Calculations on 4H-SiC (P63mc) with V on 1.56% of the Si sites (7.6×10²⁰ cm⁻³) (periodic array of neutral dopants, site beside 4 C (quasi-cubic), at the undoped r2SCAN lattice, site symmetry m, no spin-orbit coupling) with HSE06 on r2SCAN geometries (remark: not checked against measurements; another form is close in energy, and other methods may prefer it) yield a calculated centroid of the lowest majority-spin V-d-derived gap state relative to E_VBM of 0.29 eV, a calculated bottom of the lowest majority-spin V d level in the gap (above the valence band edge) of 0.27 eV, a calculated top of the lowest majority-spin V d level in the gap above the valence band edge of 0.35 eV, a percentage occupation of the lowest majority-spin V d-derived level in the band gap of 100 % and a share on V of the lowest majority-spin V d level in the gap of 70 %.